Calculated properties

crystal, symmetry, theory, orientationally averaged coefficient of linear thermal expansion α at 300 K from a machine-learned interatomic potential [10⁻⁶/K], "mean αL (ML potential, 300–1000 K) [10⁻⁶/K]", average Grüneisen parameter at 300 K from a machine-learning potential, thermal pressure coefficient at 300 K from a machine-learning potential [MPa/K], MLIP-predicted coefficient of thermal expansion αa at 300 K [10⁻⁶/K], linear thermal expansion coefficient along the b axis at 300 K from a machine-learned potential [10⁻⁶/K]
hexagonal YGaO₃, No. 185, "a learned potential, quasi-harmonic to first order, on a structure that the potential relaxed and DFT didn't", 7.6, 8.9, 1.49, 3.90, 11.9, 11.9